Calculated properties

1. ordered Cd0.25Hg0.375Zn0.375S in P3m1, trigonal: PET-MAD-S 1.6 (machine-learned potential) bulk modulus K 62 GPa
2. Pt3Hf in Pm-3m, cubic, fixed TiPt3 cell: rSCAN calculated band gap E_g 0.00 eV
3. HgPdF6 in R-3, rhombohedral, fixed NiHgF6 cell: PBEsol+U calculated lowest direct band-gap energy E_dir 1.727 eV
4. GaAuYMg in F-43m, cubic: r²SCAN+SOC (remark: doubtful) D(E) averaged from about 0.2 eV below to about 0.2 eV above E_F 0.317 states/eV per atom, mean carrier speed at the Fermi energy 8.667 10⁵ m/s
5. FeCo2Al4 in I4/mmm: PBEsol+SOC D(E) averaged from about 0.2 eV below to about 0.2 eV above E_F 0.445 states/eV per atom, highest spin magnetic moment among all atomic sites 0.106 Bohr magnetons, largest orbital moment magnitude on any atom 0.003 Bohr magnetons
6. Zr2ScN3 in P-3m1, trigonal: GGA-PBEsol wavenumber of the lowest-lying optical phonon at the Brillouin zone centre (negative if imaginary) 150.7 cm-1, ρ_ph(300 K) in the ab plane 12.71 μΩ-cm, phonon contribution to the c-axis resistivity at 300 K 17.04 μΩ-cm, electron-phonon coupling strength λ 0.535, conduction-electron mean free path at 300 K 7.505 nm
7. moganite (SiO2) in C2/c, +1% biaxial strain in the (010) plane: GGA-PBEsol wavenumber of the lowest-lying optical phonon at the Brillouin zone centre (negative if imaginary) 52.92 cm-1, mean high-frequency relative permittivity 2.432, zero-frequency electronic refractive index (directional average) 1.560; vs expt.: unstrained SiO2 (phase not stated): electronic permittivity = 2.37; unstrained SiO2 (tridymite): refractive index = 1.47 (average)
8. Ga2AlNAs2 in Imm2, orthorhombic: M08-SO calculated lowest direct band-gap energy E_dir 2.537 eV
9. La2Ga3C in Imm2: GGA-PBEsol wavenumber of the lowest-lying optical phonon at the Brillouin zone centre (negative if imaginary) -88.75 cm-1
10. Ta2SrBa3O9 in P-3m1, trigonal: r2SCAN meta-GGA mean high-frequency relative permittivity 4.096, zero-frequency electronic refractive index (directional average) 2.024, optical anisotropy Δn (n_e − n_o) -0.055
11. ScSbO4 in C2/m, monoclinic: GGA-PBEsol V/N 13.7 Å3/atom
12. ordered Cd0.2Zn0.8Se0.4Te0.6 in R3m, rhombohedral, -2% axial strain in the [1-100] direction: PET-OMat-S (machine-learned potential) (remark: without LO-TO splitting) ω_max(Γ) 213 cm-1
13. AlSe (aluminum monoselenide) in R3m, rhombohedral: DFT-LDA V/N 24.2 Å3/atom
14. HgLiSBr in P3m1, trigonal: r2SCAN meta-GGA calculated band gap E_g 0.73 eV
15. corundum vanadium sesquioxide in R-3c, rhombohedral, -3% biaxial (10-10) strain at constant perpendicular cell length: vdW-DF-cx net magnetization 0.38 μB/atom
16. AuSrSb in P-6m2, hexagonal: AM05 bulk modulus K 54 GPa
17. PdRb2Se2 in Immm, orthorhombic, fixed Cs2PdSe2 cell: r2SCAN meta-GGA average nearest-neighbour interatomic distance 2.976 Å, average nearest-neighbor distance at the 17-coordinate Rb site 4.036 Å
18. Sr5Se4Te in Immm, +3.6% uniaxial strain along [001]: GGA-PBEsol static ε_r 12.4
19. PdPtFeTa in I-4m2, tetragonal, ε_biax = -1% in the (001) plane: MS1 V/N 14.3 Å3/atom
20. ordered MgSe0.25Te0.75 in R3m, rhombohedral, ε_biax = -0.8% in the (0001) plane: GW (G0W0@r²SCAN) calculated lowest direct band-gap energy E_dir 3.479 eV
21. Ba2Sb in Fm-3m, cubic: PET-OMat-S (machine-learned potential) wavenumber of the lowest-lying optical phonon at the Brillouin zone centre (negative if imaginary) 77.43 cm-1
22. Al5Pt4Ir in P4/m, tetragonal: HSE12s+SOC calculated band gap E_g 0.00 eV
23. ZrAgKF6 in P312, trigonal: SevenNet-0+D3(BJ) (machine-learned potential) E_form -2.89 eV/atom
24. MoWTaP3 in Cm, monoclinic: GGA-PBEsol (remark: without LO-TO splitting) ω_max(Γ) 426 cm-1